Computed values

Calculations on LaRuGa5 [P4/mmm] with PET-OMAD-S (machine-learned potential) yield an average volume per atom of 18.8 Å³/atom.